DFT results

Q: What does rev-vdW-DF2 give for Ir(CH2CCH2) on IrSi(011) (axes b < a < c), Si termination, precovered with 16.5 Si per nm² (lateral cell area: 1.57 nm²) (remark: the surface itself rearranges)?
A: The shortest Ir–Si bond length between adsorbate and surface is 2.32 Å, the shortest C–Si bond length between adsorbate and surface is 1.89 Å, the length of the longest Ir-C bond within the adsorbed species is 2.37 Å, the length of the C–H bond in the adsorbed state is 1.09 Å and the d_max(C-C) within the adsorbate is 1.44 Å.